Computed values

[DFT-PBE] SnCSiO6 (P2) (remark: doubtful: it includes the strain energy of another functional's geometry): ΔH_f = -1.58 eV/atom